compound	symmetry	case	method	remark	result
hexagonal boron nitride	-	Al replacing B neighboring a vacancy on the N sublattice, at the measured lattice, charge 0, spin 1/2, about C2 symmetry, nucleus: N with 3 B at 1.45 Å, 3.13 Å from the atom with the most spin, mean of 2 alike	PBEsol on HSE06 geometries	-	a_iso(¹⁴N) 1.97 MHz; axial part b of the ¹⁴N hyperfine interaction (A∥ = a_iso + 2b) 0.55 MHz; ¹⁴N nuclear quadrupole coupling constant 0.17 MHz; Voronoi atomic spin population ρ 0.012 electrons
w-aluminium nitride	-	Mo replacing Al, charge +1, spin 1, about C3v symmetry, nucleus: N with 4 Al at 1.87 to 1.90 Å, 4.27 Å from the atom with the most spin, mean of 6 alike	PBEsol on HSE06 geometries	-	a_iso(¹⁴N) 0.47 MHz; axial part b of the ¹⁴N hyperfine interaction (A∥ = a_iso + 2b) 0.11 MHz; ¹⁴N nuclear quadrupole coupling constant -0.06 MHz; Voronoi atomic spin population ρ 0.002 electrons
wurtzite GaN	P63mc	Ca on Ga's site next to Sc on Ga's site, charge +1, spin 1, about Cs symmetry, nucleus: N with 3 Ga at 1.96 to 1.99 Å and 1 Ca at 2.25 Å, with the most spin, mean of 2 alike	r2SCAN on HSE06 geometries	in a test radical the isotropic part was over 25% off the all-electron value	a_iso(¹⁴N) 19.3 MHz; axial part b of the ¹⁴N hyperfine interaction (A∥ = a_iso + 2b) 14.1 MHz